clean Mo(110) vs. a-Si$_{3}$N$_{4}$, σ(NH$_{2}$) = 4.3 nm⁻², σ(NH) = 4.3 nm⁻², initial uptake of tetrakis(dimethylamido)molybdenum after the inhibitor aniline (100 Pa; a full layer wherever it stays), precursor supplied at 10 Pa by transition-state theory on r2SCAN+rVV10 (no better than guessing on published processes) (remark: this method missed its lab check on sticking probabilities; first steps on ideal surfaces, not a film's selectivity; one patch of a glass that a learned potential made; the reference surface relaxed to a lower form; the slab has a lower form; this approach missed its lab check on selectivity) → log10(R_Mo(110)/R_Si$_{3}$N$_{4}$) for uptake at 150 °C -14.9, log10(R_Mo(110)/R_Si$_{3}$N$_{4}$) for uptake at 250 °C -12.5, log10(R_Mo(110)/R_Si$_{3}$N$_{4}$) for uptake at 350 °C -10.9